DFT (PBE) predicts that CdGeCO in R3m (on the lattice of SnGeCO) has a calculated energy band gap of 0.00 eV.